DFT results

| formula | case | theory | remark | result |
|---|---|---|---|---|
| α-cristobalite SiO2(101) with 4.9 single silanols per nm² | reaction O-HfCl3* + MeOH → O-HfCl2(OMe)* + HCl (co-reactant's ligand exchange; following O-H* + HfCl4 → O-HfCl3* + HCl; the grafted Hf is bonded to one O and one OH of the surface), 1.63 nm² cell | transition-state theory on rev-vdW-DF2//r²SCAN+rVV10 | r2SCAN+rVV10 missed its lab check on barriers; the products lie above the transition state | log10 of the gas-surface reaction rate in s⁻¹ per free site at a reactant gas pressure of 1 Torr and 200 °C 2.5; log10 of the gas-surface reaction rate in s⁻¹ per free site at a reactant gas pressure of 1 Torr and 300 °C 2.2; log10 of the gas-surface reaction rate in s⁻¹ per free site at a reactant gas pressure of 1 Torr and 400 °C 2.0; log10 of the surface reaction rate constant in s⁻¹, starting from the adsorbed state, at 100 °C 1.2; log10 of the surface reaction rate constant in s⁻¹, starting from the adsorbed state, at 200 °C 3.6; log10 of the surface reaction rate constant in s⁻¹, starting from the adsorbed state, at 300 °C 5.2 |
| dimer-reconstructed Si(100)-(2×1) surface with each dimer atom capped by one Cl | etch step (*Ge)2SiCl2 + HCl(g) → (*Ge)SiCl3 + *GeH (HCl breaking the Si-Ge back bond; once the site has reacted with 1 Cl2; Ge in place of two of the site's Si neighbours), 1.18 nm² slab cell | transition-state theory on r²SCAN+rVV10 | this method missed its lab check on barriers; a lower path may exist; includes the strain of a crowded layer | log10 of the rate of passing over the activation barrier in s⁻¹ per available site, gas reactant at 1 Torr, 25 °C -25.2; log10 of the rate of passing over the activation barrier in s⁻¹ per available site, gas reactant at 1 Torr, 250 °C -13.3; log10 of the rate of passing over the activation barrier in s⁻¹ per available site, gas reactant at 1 Torr, 600 °C -6.8; log10 of the surface reaction rate constant in s⁻¹ at 25 °C, from the adsorbed state -19.1; log10 of the surface reaction rate constant in s⁻¹ at 250 °C, from the adsorbed state -6.2 |
| otherwise H-passivated Si(001)-2×1 surface | reaction SiH4(g) → SiH3* + H* (dissociative adsorption) at the two atoms of one dimer (bare Ge and bare Ge), in-plane supercell area 2.36 nm² | transition-state theory on ωB97M-V//r²SCAN+rVV10 with a CCSD(T) cluster correction | r2SCAN+rVV10 missed its lab check on barriers | log10 of the gas-surface reaction rate in s⁻¹ per free site at a reactant gas pressure of 1 Torr and 400 °C 0.3; log10 of the gas-surface reaction rate in s⁻¹ per free site at a reactant gas pressure of 1 Torr and 600 °C 1.0; log10 of the gas-surface reaction rate in s⁻¹ per free site at a reactant gas pressure of 1 Torr and 800 °C 1.5; log10 of the gas-surface reaction rate in s⁻¹ per free site at a reactant gas pressure of 1 Torr and 1000 °C 1.9; log10 of the surface reaction rate constant in s⁻¹, starting from the adsorbed state, at 400 °C 7.5; log10 of the surface reaction rate constant in s⁻¹, starting from the adsorbed state, at 600 °C 8.5 |
| H-covered Ge(110) with one adatom bound to each topmost Ge | etch step (*Ge)(*GeH)2GeH + HCl(g) → (*Ge)(*GeH)2GeCl + H2(g) (HCl replacing H), A_cell = 1.36 nm² | transition-state theory on HSE06-D3(BJ)//r²SCAN+rVV10 with a ωB97M-V cluster correction | r2SCAN+rVV10 missed its lab check on barriers | log₁₀[r(1 Torr, 25 °C)/s⁻¹] for reaction from the gas phase (r per free site) -20.0; log₁₀[r(1 Torr, 250 °C)/s⁻¹] for reaction from the gas phase (r per free site) -9.9; log₁₀[r(1 Torr, 600 °C)/s⁻¹] for reaction from the gas phase (r per free site) -4.5; log10 k (k in s⁻¹, reaction from the adsorbed state, 25 °C) -13.0 |